First-principles data

We ran LDA on the (010) surface plane of Al₅AsPSb₃ (space group Imm2) (8.4-Å-thick slab) and found that its calculated energy gap is 0.61 eV.
We ran r²SCAN on the (110) surface plane of Ag₁₃In₂ (space group P1̄) (7.8-Å-thick slab) and found that its calculated energy gap is 0.00 eV.
When MgRh₄Zr₃ (space group R3̄m) is calculated with HSE03, the calculated energy gap is 0.00 eV.
We ran GW (G0W0 from r2SCAN) on OSSb₂Se (space group C2/m) and found that its calculated energy gap is 1.63 eV.
When BaCaAs2 (space group P-6m2) is calculated with HSE06, the calculated energy gap is 0.54 eV.
When an ultrathin sheet of CF₂Sc₂ (space group R3̄m) (N = 3 layers) is calculated with LDA, the calculated energy gap is 0.93 eV.
We ran r²SCAN on a film, in (001) orientation, of Cu₂Pt (about 11 Å thick, with iron in place of the outermost copper) and found that its calculated energy gap is 0.00 eV.
We ran PBEsol+SOC on CoPdPtV (space group I4̄m2) (remark: doubtful) and found that its calculated energy gap is 0.00 eV.
We ran HSE06 on Hg₂Mg₂S₃Te (space group P4mm) and found that its calculated energy gap is 0.00 eV.
When Br₃CsZn (space group C2/m) is calculated with HSE12s, the calculated energy gap is 5.18 eV.
When InN₂Y (space group Pmmm) is calculated with HSE06, the calculated energy gap is 1.79 eV.
We ran PBEsol+DMFT on the (111) surface of Fe (space group Fm-3m) (11.8 Å film) and found that its calculated energy gap is 0.00 eV. Experiment gives bulk Fe (Im-3m) a band gap of 0 eV (a metal, no gap).
When VSnO4 (space group I41md) is calculated with GAM, the calculated energy gap is 0.00 eV.
When Co₂Cu₆NiPt (space group Pm) is calculated with r2SCAN+rVV10, the calculated energy gap is 0.00 eV.
When Ga₃HfZn₃ (space group R3̄m) is calculated with HSEsol, the calculated energy gap is 0.00 eV.
When the (010) surface plane of AsBaCaCdP (space group Cmc2₁) (8.6-Å-thick slab) is calculated with HSE06, the calculated energy gap is 1.07 eV.